| formula | system | functional | remark | result |
|---|---|---|---|---|
| non-crystalline In–Ga–Zn oxide with [In]:[Ga]:[Zn] = 4:2:3 | O atom (bonded to 2 In and 1 Ga; 2.53 Å from the defect) at interstitial H (charge -1; as H on metal; nearest metals In at 1.8 Å, In at 2.2 Å, Zn at 2.4 Å, In at 2.5 Å and In at 3.1 Å) | DFT (r2SCAN) | such values missed their lab check; a learned potential made the glass; usually not the lowest form at this charge | quadrupole coupling C_Q of ¹⁷O 5.15 MHz; field-gradient asymmetry η 0.42 |
| non-crystalline In-Zn oxide of metal composition In:Zn = 1:3 | O atom (bonded to 1 In and 3 Zn; 3.09 Å from the defect) at interstitial H (charge -1; as H on metal; nearest metals Zn at 1.7 Å, Zn at 1.7 Å, Zn at 2.6 Å, Zn at 2.6 Å and Zn at 2.7 Å) | DFT (r2SCAN) | such values missed their lab check; a learned potential made the glass; usually not the lowest form at this charge | quadrupole coupling C_Q of ¹⁷O -1.76 MHz; field-gradient asymmetry η 0.87 |
| amorphous form of In2O3 | O atom (bonded to 4 In at 2.11 to 2.24 Å), pristine, quenched model 2 | r²SCAN with semicore states | such values missed their lab check; a learned potential made the glass | quadrupole coupling C_Q of ¹⁷O 2.49 MHz |
| non-crystalline In-Zn oxide of metal composition In:Zn = 1:1 | O atom (bonded to 1 In and 3 Zn; 3.14 Å from the defect) at interstitial H (charge +1; as a hydroxyl; nearest metals Zn at 2.3 Å, Zn at 2.5 Å, In at 2.6 Å, Zn at 2.9 Å and In at 2.9 Å) | DFT (r2SCAN) | such values missed their lab check; a learned potential made the glass | quadrupole coupling C_Q of ¹⁷O -1.95 MHz; field-gradient asymmetry η 0.82 |
| amorphous InGaZnO4 | O atom (bonded to 1 In, 2 Ga and 1 Zn; to 1 In and 2 Ga without the defect; 3.10 Å from the defect) at an O vacancy holding one H (charge -1; as H on metal; the missing O was bonded to 1 In and 2 Ga; nearest metals Ga at 1.5 Å, Zn at 1.6 Å, Zn at 2.3 Å, Ga at 2.5 Å and Ga at 3.0 Å) | HSE06 on r²SCAN geometries | such values missed their lab check; a learned potential made the glass; metals trap two of the electrons, and in HSE06 such forms are almost never as stable as charge +1 | quadrupole coupling C_Q of ¹⁷O 3.47 MHz |
| non-crystalline In–Ga–Zn oxide with [In]:[Ga]:[Zn] = 1:3:6 | O atom (bonded to 1 In, 1 Ga and 2 Zn; 3.75 Å from the defect) at interstitial H (charge -1; as a hydroxyl; nearest metals Ga at 2.4 Å, Zn at 2.5 Å, Zn at 2.6 Å, Zn at 2.7 Å and Ga at 2.9 Å) | HSE06 on r²SCAN geometries | such values missed their lab check; a learned potential made the glass; metals trap two of the electrons, and in HSE06 such forms are almost never as stable as charge +1; includes a lasting rearrangement of the glass | quadrupole coupling C_Q of ¹⁷O 2.25 MHz |
| amorphous Ga-Zn oxide (Ga:Zn = 1:1) | O atom (bonded to 1 Ga and 3 Zn; 3.20 Å from the defect) at an O vacancy holding two H (charge 0; as two H on metals; the missing O was bonded to 2 Ga and 2 Zn; nearest metals Ga at 1.9 Å, Zn at 2.3 Å, Zn at 2.7 Å, Zn at 3.0 Å and Ga at 3.0 Å) | HSE06 on r²SCAN geometries | such values missed their lab check; a learned potential made the glass | quadrupole coupling C_Q of ¹⁷O 1.91 MHz |
| amorphous In-Ga-Zn oxide (In:Ga:Zn = 1:3:2) | O atom (bonded to 1 In and 2 Ga at 1.84 to 2.12 Å), defect-free, quenched sample 5 | DFT (r2SCAN) | such values missed their lab check; a learned potential made the glass | quadrupole coupling C_Q of ¹⁷O 6.03 MHz; field-gradient asymmetry η 0.29 |
| non-crystalline In–Ga–Zn oxide with [In]:[Ga]:[Zn] = 1:1:4 | O atom (bonded to 2 In and 2 Zn; 3.37 Å from the defect) at an O vacancy holding two H (charge +2; as one H on metal and a hydroxyl; the missing O was bonded to 4 Zn; nearest metals Zn at 2.0 Å, Zn at 2.3 Å, Zn at 2.3 Å, Zn at 2.3 Å and Zn at 3.5 Å) | HSE06 on r²SCAN geometries | such values missed their lab check; a learned potential made the glass | quadrupole coupling C_Q of ¹⁷O -2.23 MHz |
| non-crystalline In–Ga–Zn oxide with [In]:[Ga]:[Zn] = 5:1:3 | O atom (neighbours Ga at 1.85 Å (which has 4 O), In at 2.06 Å (4 O), In at 2.14 Å (5 O); 2.52 Å from the defect) at an O vacancy (charge 0; the missing O was bonded to 4 In; nearest metals In at 1.8 Å, In at 2.2 Å, In at 2.3 Å, In at 2.5 Å and In at 3.7 Å) | DFT (r2SCAN) | such values missed their lab check; a learned potential made the glass | quadrupole coupling C_Q of ¹⁷O 6.33 MHz; field-gradient asymmetry η 0.34 |
| non-crystalline In–Ga–Zn oxide with [In]:[Ga]:[Zn] = 3:1:2 | O atom (bonded to 2 In and 1 Zn; to 2 In and 2 Zn without the defect; 3.07 Å from the defect) at an O vacancy holding one H (charge +1; as H on metal; the missing O was bonded to 3 In and 1 Zn; nearest metals Zn at 1.7 Å, In at 2.2 Å, In at 2.5 Å, In at 2.6 Å and In at 3.4 Å) | DFT (r2SCAN) | such values missed their lab check; a learned potential made the glass; includes a lasting rearrangement of the glass | quadrupole coupling C_Q of ¹⁷O 4.84 MHz; field-gradient asymmetry η 0.21 |
| amorphous In-Ga-Zn oxide (In:Ga:Zn = 2:1:1) | O atom (neighbours Zn at 1.86 Å (which has 4 O), In at 2.09 Å (5 O), In at 2.11 Å (6 O); 3.68 Å from the defect) at interstitial H (charge -1; as H on metal; nearest metals In at 1.8 Å, Ga at 2.4 Å, In at 2.6 Å, In at 3.2 Å and Zn at 3.4 Å) | LAK on r²SCAN geometries | such values missed their lab check; a learned potential made the glass; usually not the lowest form at this charge; includes a lasting rearrangement of the glass | quadrupole coupling C_Q of ¹⁷O 4.45 MHz; field-gradient asymmetry η 0.52 |